Calculated properties

| compound | symmetry | functional | remark | magnetic moment [μB/atom] |
|---|---|---|---|---|
| nickel indium antimonide Ni2InSb3 | #187 | r2SCAN+rVV10 | - | 0.00 |
| lanthanum bismuth sulfide La2BiS5 | #139 | r2SCAN+rVV10 | the magnetic order is undecided | 0.00 |
| Ta2Ir5Si | P-62m | PBEsol | - | 0.00 |
| TiNiSn | P63mc | r²SCAN | - | 0.00 |
| BeAlBO4 | Pc | r²SCAN | - | 0.00 |
| Sb3Te5 | #8 | r2SCAN+rVV10 | - | 0.00 |
| BeMnSiO4(OH) | P21/c | r²SCAN | - | 0.00 |
| NaAgXeO2 | #14 | r²SCAN | - | 0.00 |
| Cs7(CN)Br6 | #146 | r2SCANh | - | 0.00 |
| aluminum germanide Al4Ge3 | #81 | r²SCAN | - | 0.00 |
| MgB3C2N | #15 | r²SCAN | - | 0.00 |
| yttrium bismuth iridium oxide YBiIrO5 | #2 | r2SCAN+rVV10 | - | 0.00 |
| CaSO4 | #152 | r²SCAN | - | 0.00 |
| HfNbSi2 | Pc | r²SCAN | - | 0.00 |
| zinc rhodium tin oxide ZnRh2SnO6 | #29 | r2SCAN+rVV10 | - | 0.00 |
| Zn4As2Se | P-4 | r2SCAN+rVV10 | - | 0.00 |
| K3CS3Cl | #167 | r²SCAN | - | 0.00 |
| Co3In3P4 | Pm | r2SCAN+rVV10 | the magnetic order is undecided | 0.04 |
| Li2O | Fddd | r²SCAN | - | 0.00 |
| YGe3N5 | #19 | r²SCAN | - | 0.00 |
| indium tungsten oxide InWO | #147 | r2SCAN+rVV10 | - | 0.00 |
| iron indium silicide FeIn2Si | #8 | r²SCAN | - | 0.00 |
| InSb-I | - | r2SCAN+rVV10 | - | 0.00 |
| intermetallic Mn3Pd7 | #12 | r²SCAN | - | 0.00 |